DFT results

Task: estimate the LAK result for cubic barium aluminum niobium oxide (Ba2AlNbO6) (#225) (remark: doubtful: it includes the strain energy of another functional's geometry).
Answer: heat of formation -3.26 eV/atom